According to hybrid DFT (HSE06), a (110)-oriented TiVCrMn surface (#99) (4.1 Å thick) has a work function φ of 4.22 eV. According to r2SCAN+D3(BJ)-ATM, the (110) surface of TaW2Mo (P4mm) (4.5 Å film) has a work function φ of 4.56 eV. At the r2SCAN+rVV10 level, a (11-20)-oriented PdTe surface (#160) (16.6 Å thick) shows a work function φ of 4.96 eV. At the DFT (PBEsol) level, a (110) film of MgZr2Pt (about 12 Å thick, with Ca for the outermost Mg) shows a work function φ of 3.23 eV. At the hybrid DFT (HSE06) level, a (11-20) film of Y2PtTe (about 10 Å thick (on the ordered crystal's own axes), with Ir for the outermost Pt) shows a work function φ of 3.52 eV. At the GAM level, a (010)-oriented Sc4HfN5 surface (#71) (8.9 Å thick) (remark: doubtful) shows a work function φ of 2.41 eV. According to DFT-LDA, a (001)-oriented film of ScGe (about 10 Å thick, with lutetium in place of the outermost scandium) has a work function φ of 3.08 eV. At the r2SCAN+SOC level, a (10-10)-oriented HfIrGe surface (#186) (11.0 Å thick) (remark: doubtful: the cells may differ in a second way, such as a distortion that only some of them made, so their differences needn't come from the stated change) shows a work function φ of 4.78 eV. Experimentally, RuO2 (P42/mnm) has a work function of 4.9 eV. According to DFT (PBEsol), a (110)-oriented rutile RuO2 surface (15.8 Å thick) has a work function φ of 5.35 eV. At the DFT (r2SCAN) level, a (001) film of InSn2 (about 7 Å thick, with Sb for the outermost Sn) shows a work function φ of 4.59 eV. At the rMS-RPBEl level, Sb_Se (next to 1 Ta and 2 W) in a sheet of TaWS2Se2 (1 of 12 replaced) (remark: doubtful) shows a work function φ of 5.55 eV. According to hybrid DFT (HSE06), the (010) surface of PtPd5 (C2/m) (4.1 Å film) has a work function φ of 4.62 eV. According to DFT (PBEsol), the (110) surface of Co5Pd (P4/mmm) (7.2 Å film) has a work function φ of 4.81 eV. According to DFT (PBEsol), a (110)-oriented Ta5Ru3 surface (#123) (11.2 Å thick) has a work function φ of 4.53 eV. According to hybrid DFT (HSE06), a (100)-oriented BaIr2As2 surface (#139) (8.1 Å thick) has a work function φ of 3.61 eV. At the hybrid DFT (HSE06) level, a (110)-oriented Heusler TiCu2Al surface (4.2 Å thick) shows a work function φ of 4.16 eV. At the DFT-LDA level, a (11-20)-oriented SrAs surface (#187) (14.4 Å thick) shows a work function φ of 2.83 eV. At the hybrid DFT (HSE06) level, a (0001)-oriented Nb2W4Mo3 surface (#164) (8.2 Å thick) shows a work function φ of 4.14 eV. At the SCAN+rVV10 level, a (101)-oriented Sc4TiIr5 surface (#123) (12.2 Å thick) shows a work function φ of 3.68 eV. At the hybrid DFT (HSE06) level, P substituting for Sn (6-fold site) in a sheet of Sn2O3 (1 in 12) (remark: doubtful: the run may have ended in a false, metastable or unconverged electronic or spin state) shows a work function φ of 3.27 eV. At the N12 level, a (101)-oriented film of Ca5Ag4Zn (t_film ≈ 7 Å, surface ∥ parent {510}_cubic) shows a work function φ of 3.01 eV. According to HSE12, a (10-10)-oriented YAuSi surface (#189) (18.0 Å thick) has a work function φ of 2.84 eV. At the DFT (r2SCAN) level, the (11-20) surface of CoCuAl3 (R3m) (4.1 Å film) shows a work function φ of 4.33 eV. According to DFT (PBEsol), a (110)-oriented L10 CoNi surface (5.1 Å thick) has a work function φ of 4.90 eV.